Simulation summary

With r²SCAN, we obtain for Ag8Ta (I4/mmm, No. 139) (at 4 GPa) a mean atomic volume of 17.0 Å³/atom.